Computed values

Y$_3$Pd$_2$Si$_3$ (Cmcm)
functional: r2SCAN with spin–orbit coupling
remark: The undoped crystal's own electrons and holes change the coefficient by 10 μV/K or more up to 10²¹ per cm³ at 300 K, up to 10²¹ at 600 K and up to 10²¹ at 900 K, and the second set's often at heavier doping and lower temperature too. Those values hang on the overlap, and on giving electrons and holes the same relaxation time. HSE06 gives these bands no gap
intrinsic thermopower at 900 K with a scattering rate proportional to the density of states: -7 μV K⁻¹

Ba3BiRuIrO9 (Cc), 193Ir Mössbauer spectrum
functional: r2SCAN
Ir quadrupole splitting: 6.13 mm/s
electric field gradient V$_{zz}$ at Ir: 39.4 ×10²¹ V/m²

La$_8$CoIrPd$_2$ (P2/m)
functional: r2SCAN
electric field gradient V$_{zz}$ at Ir: -22.4 ×10²¹ V/m²
η of the EFG at Ir: 0.90

Ni$_2$PdO$_4$ (Cmmm)
functional: r2SCAN
critical temperature for antiferromagnetic order: 334 K
mean-field estimate of the ordering temperature: 454 K
Weiss temperature: -443 K
energy span of the magnon dispersion: 137 meV
maximum spin-wave velocity: 49 km/s